DFT results

Q: What does PBEsol with a finer k-mesh on r2SCAN+rVV10 geometries give for t-HfO2(100) (space group P42/nmc) between Ta-terminated TaN(111) electrodes in short circuit (8 cation planes thick, clamped to the polar phase's lattice, pseudocubic indices, fourfold axis in the plane along the polar phase's long axis, rock-salt TaN strained to fit the film, abrupt single-domain model) (remark: not checked against measurements; an electrode reconstructed; an electrode reconstructed in the reference capacitor)?
A: The excess energy over the otherwise identical capacitor with a polar film is 111 meV per formula unit.